Calculated properties

ordered W₀.₁₂₅Mo₀.₈₇₅O₃ (P1) by r2SCAN+U, at 0 K, by one route => P_s 7.4 μC/cm²
Cu2In2SnS5 (P1) by r2SCAN+rVV10, at 0 K, by one route => P_s 34.7 μC/cm²
bismuth iron chromium oxide (P2₁) by r2SCAN, at 0 K, by one route => P_s 56.3 μC/cm² [experimental value: Bi2FeCrO6 (phase not stated): spontaneous polarisation 60 μC/cm² (film, along [001], 77 K)]
barium metavanadate (C2) by r2SCAN+U, at 0 K, by one route => P_s 44.3 μC/cm²
bismuth zinc titanate (I4mm) by r2SCAN+U, at 0 K, by one route => P_s 152.6 μC/cm²
MoO3 (Cc) by r2SCAN+U, at 0 K, by one route => P_s 97.6 μC/cm²
WSb₂O₆ (Pmn2₁) by r2SCAN, at 0 K, by one route => P_s 101.2 μC/cm²
B4 magnesium oxide by r2SCAN, at 0 K, by one route => P_s 72.1 μC/cm²
MoInO₃ (R3c) by r2SCAN+U, at 0 K, by one route => P_s 72.3 μC/cm²
ZnMnO2 (Pmn21) by r2SCAN, at 0 K, by one route => P_s 81.0 μC/cm²
CIPS (CuInP2S6) (Cc) by r2SCAN+rVV10, at 0 K, by one route => P_s 4.3 μC/cm² [experimental value: spontaneous polarisation 3.01 μC/cm² (monoclinic layered, single crystal, 298 K, bulk crystal, out-of-plane polarisation)]